First-principles data

When a single Au adatom on Pt(111) under 3% of biaxial tension is calculated with transition-state theory on RPBE with PBEsol's prefactor (remark: not checked against measurements), the adatom hop rate per path along the easy diffusion direction at 25 °C is 3.1e+08 s⁻¹, the adatom hop rate per path along the easy diffusion direction at 100 °C is 1.8e+09 s⁻¹, the adatom hop rate per path along the easy diffusion direction at 250 °C is 1.3e+10 s⁻¹ and the adatom hop rate per path along the easy diffusion direction at 400 °C is 3.7e+10 s⁻¹.
When a single Sn adatom on monolayer WSe2 is calculated with transition-state theory on r2SCAN+rVV10 (remark: this method missed its lab check on barriers), the adatom hop rate per path along the easy diffusion direction at 25 °C is 710000 s⁻¹, the adatom hop rate per path along the easy diffusion direction at 100 °C is 1e+07 s⁻¹, the adatom hop rate per path along the easy diffusion direction at 250 °C is 2.1e+08 s⁻¹ and the adatom hop rate per path along the easy diffusion direction at 400 °C is 1.1e+09 s⁻¹.
When a lone F ad-atom on Au(111) is calculated with transition-state theory on PBEsol with r2SCAN+rVV10's prefactor (remark: the same calculation in r2SCAN+rVV10 missed its lab check on barriers; only a scale, as the barrier is under 3 kT), the adatom hop rate per path along the easy diffusion direction at 100 °C is 3e+11 s⁻¹, the adatom hop rate per path along the easy diffusion direction at 250 °C is 6.1e+11 s⁻¹ and the adatom hop rate per path along the easy diffusion direction at 400 °C is 9e+11 s⁻¹.
We ran transition-state theory on RPBE with r2SCAN+rVV10's prefactor on a lone Ag ad-atom on Al(110) (remark: the same calculation in r2SCAN+rVV10 missed its lab check on barriers) and found that its adatom hop rate per path along the easy diffusion direction at 25 °C is 300000 s⁻¹, its adatom hop rate per path along the easy diffusion direction at 100 °C is 7.3e+06 s⁻¹, its adatom hop rate per path along the easy diffusion direction at 250 °C is 2.8e+08 s⁻¹ and its adatom hop rate per path along the easy diffusion direction at 400 °C is 2.1e+09 s⁻¹.
When a single Zr atom adsorbed on clean TaC(100) is calculated with transition-state theory on RPBE with r2SCAN+rVV10's prefactor (remark: the same calculation in r2SCAN+rVV10 missed its lab check on barriers), the adatom hop rate per path along the easy diffusion direction at 25 °C is 1.8e+10 s⁻¹ and the adatom hop rate per path along the easy diffusion direction at 100 °C is 4.2e+10 s⁻¹.
We ran transition-state theory on r2SCAN+rVV10 on a single Pb adatom on Nb(110) (remark: this method missed its lab check on barriers; only a scale, as the barrier is under 3 kT) and found that its adatom hop rate per path along the easy diffusion direction at 400 °C is 4.4e+10 s⁻¹.
When a lone Ge ad-atom on Hf(0001) is calculated with transition-state theory on r2SCAN+rVV10 with PBEsol's prefactor (remark: this method missed its lab check on barriers; the slab's magnetism may be an artefact), the adatom hop rate per path along the easy diffusion direction at 25 °C is 9.4e+06 s⁻¹, the adatom hop rate per path along the easy diffusion direction at 100 °C is 1.2e+08 s⁻¹, the adatom hop rate per path along the easy diffusion direction at 250 °C is 2e+09 s⁻¹ and the adatom hop rate per path along the easy diffusion direction at 400 °C is 9.8e+09 s⁻¹.
When a lone P ad-atom on Ir(100) is calculated with transition-state theory on PBEsol with r2SCAN+rVV10's prefactor (remark: the same calculation in r2SCAN+rVV10 missed its lab check on barriers), the adatom hop rate per path along the easy diffusion direction at 25 °C is 3.7e-10 s⁻¹, the adatom hop rate per path along the easy diffusion direction at 100 °C is 1e-05 s⁻¹, the adatom hop rate per path along the easy diffusion direction at 250 °C is 1.2 s⁻¹ and the adatom hop rate per path along the easy diffusion direction at 400 °C is 780 s⁻¹.
We ran transition-state theory on r2SCAN+rVV10 on the In adatom on single-layer 1T-PtSe$_{2}$ (remark: this method missed its lab check on barriers; may depend on the cell and k-mesh; only a scale, as the barrier is under 3 kT) and found that its adatom hop rate per path along the easy diffusion direction at 400 °C is 9.4e+10 s⁻¹.
When a lone Ge ad-atom on Mg(0001) is calculated with transition-state theory on r2SCAN+rVV10 (remark: this method missed its lab check on barriers; only a scale, as the barrier is under 3 kT), the adatom hop rate per path along the easy diffusion direction at 100 °C is 1.9e+11 s⁻¹, the adatom hop rate per path along the easy diffusion direction at 250 °C is 4e+11 s⁻¹ and the adatom hop rate per path along the easy diffusion direction at 400 °C is 6.1e+11 s⁻¹.
We ran transition-state theory on r2SCAN+rVV10 on a lone Sn ad-atom on Cu(100) (remark: this method missed its lab check on barriers) and found that its adatom hop rate per path along the easy diffusion direction at 25 °C is 8800 s⁻¹, its adatom hop rate per path along the easy diffusion direction at 100 °C is 430000 s⁻¹, its adatom hop rate per path along the easy diffusion direction at 250 °C is 3.7e+07 s⁻¹ and its adatom hop rate per path along the easy diffusion direction at 400 °C is 4.4e+08 s⁻¹.
We ran transition-state theory on RPBE with r2SCAN+rVV10's prefactor on a single Co adatom on Pb-substituted Mo(110) (Pb in 1/4 of the top layer) (remark: not checked against measurements; a lower route may have been missed; the adatom is metastable, as it's lower once it enters or rearranges the surface; the added element's arrangement is assumed) and found that its adatom hop rate per path along the easy diffusion direction at 25 °C is 3.5e-06 s⁻¹, its adatom hop rate per path along the easy diffusion direction at 100 °C is 0.015 s⁻¹, its adatom hop rate per path along the easy diffusion direction at 250 °C is 200 s⁻¹ and its adatom hop rate per path along the easy diffusion direction at 400 °C is 39000 s⁻¹.
We ran transition-state theory on PBEsol on a single Ag adatom on the diamond(111)–H surface at full termination, one H per top C site (remark: the same calculation in r2SCAN+rVV10 missed its lab check on barriers; a barrier under about 0.01 eV isn't resolved; the prefactor is assumed, and may be tenfold off; only a scale, as the barrier is under 3 kT) and found that its adatom hop rate per path along the easy diffusion direction at 25 °C is 4.7e+12 s⁻¹, its adatom hop rate per path along the easy diffusion direction at 100 °C is 6.3e+12 s⁻¹, its adatom hop rate per path along the easy diffusion direction at 250 °C is 9.3e+12 s⁻¹ and its adatom hop rate per path along the easy diffusion direction at 400 °C is 1.2e+13 s⁻¹.
We ran transition-state theory on HSE06//r2SCAN+rVV10 with r2SCAN+rVV10's prefactor on an isolated Cr adatom on H-terminated Si(100)-(2×1) (one H per dimer atom) (remark: the same calculation in r2SCAN+rVV10 missed its lab check on barriers; the adatom is metastable, as it's lower once it enters or rearranges the surface; it lies within the top layers, so is no ordinary adatom; may depend on the cell and k-mesh; only a scale, as the barrier is under 3 kT) and found that its adatom hop rate per path along the easy diffusion direction at 400 °C is 2.4e+11 s⁻¹.
We ran transition-state theory on rev-vdW-DF2 with r2SCAN+rVV10's prefactor on a single Ta atom adsorbed on clean ZrN(100) (remark: the same calculation in r2SCAN+rVV10 missed its lab check on barriers; the program warned about an electronic state) and found that its adatom hop rate per path along the easy diffusion direction at 25 °C is 2.4e-08 s⁻¹, its adatom hop rate per path along the easy diffusion direction at 100 °C is 0.00024 s⁻¹, its adatom hop rate per path along the easy diffusion direction at 250 °C is 9.0 s⁻¹ and its adatom hop rate per path along the easy diffusion direction at 400 °C is 3100 s⁻¹.
We ran transition-state theory on rev-vdW-DF2 with r2SCAN+rVV10's prefactor on a single N adatom on bare NiSi(010), in the setting Pnma, whose b is the shortest axis (remark: the same calculation in r2SCAN+rVV10 missed its lab check on barriers; probably depends on the cell's size; the thin slab distorts; the surface is metastable, as it has a lower form) and found that its adatom hop rate per path along the easy diffusion direction at 25 °C is 3.9e-14 s⁻¹, its adatom hop rate per path along the easy diffusion direction at 100 °C is 8.1e-09 s⁻¹, its adatom hop rate per path along the easy diffusion direction at 250 °C is 0.0096 s⁻¹ and its adatom hop rate per path along the easy diffusion direction at 400 °C is 22 s⁻¹.
We ran transition-state theory on r2SCAN+rVV10 on a single Co atom adsorbed on a pseudomorphic Nb bilayer on Ta(110) (remark: not checked against measurements; functionals disagree on its spin; the added element's arrangement is assumed) and found that its adatom hop rate per path along the easy diffusion direction at 25 °C is 8.1e+06 s⁻¹, its adatom hop rate per path along the easy diffusion direction at 100 °C is 9.5e+07 s⁻¹, its adatom hop rate per path along the easy diffusion direction at 250 °C is 1.6e+09 s⁻¹ and its adatom hop rate per path along the easy diffusion direction at 400 °C is 7.6e+09 s⁻¹.
We ran transition-state theory on r2SCAN+rVV10 on a single Na adatom on TiN(111), with a full layer of O in the places of the next N (remark: this method missed its lab check on barriers; an idealized termination; only a scale, as the barrier is under 3 kT) and found that its adatom hop rate per path along the easy diffusion direction at 400 °C is 2.7e+11 s⁻¹.
We ran transition-state theory on PBEsol with r2SCAN+rVV10's prefactor on a lone S ad-atom on W(100) (remark: the same calculation in r2SCAN+rVV10 missed its lab check on barriers) and found that its adatom hop rate per path along the easy diffusion direction at 25 °C is 0.017 s⁻¹, its adatom hop rate per path along the easy diffusion direction at 100 °C is 14 s⁻¹, its adatom hop rate per path along the easy diffusion direction at 250 °C is 30000 s⁻¹ and its adatom hop rate per path along the easy diffusion direction at 400 °C is 2e+06 s⁻¹.
When the Hf adatom on single-layer 1T-SnS$_{2}$ is calculated with transition-state theory on rev-vdW-DF2 (remark: the same calculation in r2SCAN+rVV10 missed its lab check on barriers; the prefactor is assumed, and may be tenfold off), the adatom hop rate per path along the easy diffusion direction at 25 °C is 0.054 s⁻¹, the adatom hop rate per path along the easy diffusion direction at 100 °C is 45 s⁻¹, the adatom hop rate per path along the easy diffusion direction at 250 °C is 110000 s⁻¹ and the adatom hop rate per path along the easy diffusion direction at 400 °C is 8.3e+06 s⁻¹.
We ran transition-state theory on rev-vdW-DF2 with r2SCAN+rVV10's prefactor on a single Fe adatom on monolayer 1T-HfS2 (remark: the same calculation in r2SCAN+rVV10 missed its lab check on barriers) and found that its adatom hop rate per path along the easy diffusion direction at 25 °C is 5.2e-09 s⁻¹, its adatom hop rate per path along the easy diffusion direction at 100 °C is 8.9e-05 s⁻¹, its adatom hop rate per path along the easy diffusion direction at 250 °C is 5.9 s⁻¹ and its adatom hop rate per path along the easy diffusion direction at 400 °C is 2800 s⁻¹.
When an isolated Mn adatom on strained Ru(0001) (in-plane ε$_{xx}$ = ε$_{yy}$ = −3%) is calculated with transition-state theory on r2SCAN+rVV10 (remark: not checked against measurements), the adatom hop rate per path along the easy diffusion direction at 25 °C is 2.1e+10 s⁻¹ and the adatom hop rate per path along the easy diffusion direction at 100 °C is 5.3e+10 s⁻¹.
We ran transition-state theory on rev-vdW-DF2 with r2SCAN+rVV10's prefactor on a single F adatom on bare NiAl(110) (remark: the same calculation in r2SCAN+rVV10 missed its lab check on barriers; only a scale, as the barrier is under 3 kT) and found that its adatom hop rate per path along the easy diffusion direction at 100 °C is 1.5e+11 s⁻¹, its adatom hop rate per path along the easy diffusion direction at 250 °C is 3.3e+11 s⁻¹ and its adatom hop rate per path along the easy diffusion direction at 400 °C is 5.2e+11 s⁻¹.
We ran transition-state theory on PBEsol on an isolated Au atom adsorbed on 1L-MoS$_{2}$ at +1.5% biaxial strain (remark: the same calculation in r2SCAN+rVV10 missed its lab check on barriers; the prefactor is assumed, and may be tenfold off; only a scale, as the barrier is under 3 kT) and found that its adatom hop rate per path along the easy diffusion direction at 25 °C is 1.7e+12 s⁻¹, its adatom hop rate per path along the easy diffusion direction at 100 °C is 2.7e+12 s⁻¹, its adatom hop rate per path along the easy diffusion direction at 250 °C is 5.1e+12 s⁻¹ and its adatom hop rate per path along the easy diffusion direction at 400 °C is 7.8e+12 s⁻¹.